- V2O2N (Cc): DFT-r2SCAN E_f -2.06 eV atom⁻¹
- Mg2AlNbO6 (R3, no. 146): DFT-PBE E_f -2.77 eV atom⁻¹
- CsCu2I3 (Cmcm, no. 63): DFT-r2SCAN E_f -0.74 eV atom⁻¹
- K2NiF4-type barium orthostannate: r2SCAN+rVV10 E_f -2.70 eV atom⁻¹
- MnHfO3 (Pna21): r2SCAN+U E_f -3.09 eV atom⁻¹
- Tl2TeS2 (Pnnm): DFT-PBE E_f -0.21 eV atom⁻¹
- Cr2ZrO8 (P-3m1, no. 164), nonmagnetic calculation: r2SCAN+rVV10 E_f -2.29 eV atom⁻¹
- cesium tetrachloroaurate (CsAuCl4) (I4/mcm, no. 140): DFT-PBE E_f -0.99 eV atom⁻¹
- Mg3ZnO4 (Cmmm, no. 65): r2SCANh E_f -2.64 eV atom⁻¹
- KLi3Br4 (Pmn21, no. 31): DFT-r2SCAN E_f -1.76 eV atom⁻¹
- BiSbO3 (R3m, no. 160): DFT-PBE E_f -1.21 eV atom⁻¹
- Na2Rh6Tl2Pb3 (P3m1, no. 156): DFT-r2SCAN E_f -0.10 eV atom⁻¹
- zircon-type scandium vanadate (I41/amd, no. 141): DFT-r2SCAN E_f -3.14 eV atom⁻¹
- MnNiSi (P-62m, no. 189): DFT-PBE E_f -0.45 eV atom⁻¹
- silver niobate (AgNbO3) (Pbcm, no. 57): r2SCANh E_f -2.10 eV atom⁻¹
- NaCuMn2O6 (Cmcm, no. 63): r2SCAN+rVV10 E_f -1.73 eV atom⁻¹
- La2MnN3 (Immm): DFT-HSE06 E_f -1.08 eV atom⁻¹
- Cs2Mg5Pb3 (P4/nmm): DFT-r2SCAN E_f -0.20 eV atom⁻¹
- LiZr5Sb3 (P63/mcm, no. 193): DFT-PBE E_f -0.59 eV atom⁻¹
- CsLiHgCl4 (I222, no. 23): HSEsol E_f -1.50 eV atom⁻¹
- HgNiMn2O6 (R-3, no. 148): DFT-PBE E_f -1.20 eV atom⁻¹
- Ta2NbB6 (P6/mmm): DFT-PBE E_f -0.68 eV atom⁻¹
- cobalt trifluoride (CoF3) (R-3c, no. 167): DFT-r2SCAN E_f -2.16 eV atom⁻¹; vs experimental value: formation enthalpy = -790 kJ/mol (298 K)
- Th(PO4)Cl (P21/c, no. 14): r2SCAN+rVV10 E_f -3.14 eV atom⁻¹